Computed values

Calculations on NiRh₄Si₂ [R3̄m, #166] with HSE06 (remark: doubtful: it includes the strain energy of another functional's geometry) yield a formation energy of -0.7 eV/atom.

Calculations on MnTe₂S₆ [C2/m, #12] with r2SCAN+rVV10 yield a formation energy of -0.3 eV/atom.

With HSE06, we obtain for FeNi3Ga12 [Amm2] (remark: doubtful: it includes the strain energy of another functional's geometry) a formation energy of -0.2 eV/atom.

Calculations on ordered Sr₀.₅Ca₀.₅Mg₂Ag [Pmm2, #25] with HSE06 (remark: doubtful: it includes the strain energy of another functional's geometry) yield a formation energy of -0.1 eV/atom.

Calculations on Ti3VCo4 [P4/mmm] with SevenNet-0 (machine-learned potential) yield a formation energy of -0.3 eV/atom.

With PET-OMat-S (machine-learned potential), we obtain for Ir4In3Sn3 [P2/m] a formation energy of -0.2 eV/atom.

Calculations on Ga₃Nb₄Ta [I4/mcm, #140] with PBEsol yield a formation energy of -0.4 eV/atom.

Calculations on Fe3Ge [Fm-3m] with LDA (remark: doubtful: it includes the strain energy of another functional's geometry) yield a formation energy of -0.1 eV/atom.

With HSE06, we obtain for InCaClBr₂ [Cmcm, #63] a formation energy of -1.8 eV/atom.

With r2SCAN, we obtain for Co₂IrV₂ [P4/mbm, #127] a formation energy of -0.2 eV/atom.

With r2SCAN, we obtain for Cu₃Co₃W₂ [R32, #155] a formation energy of 0.3 eV/atom.

Calculations on a 2D sheet of Nb₃S₄ [P3̄m1, #164] (1L) with vdW-DF (remark: doubtful: it includes the strain energy of another functional's geometry) yield a formation energy of -1.1 eV/atom.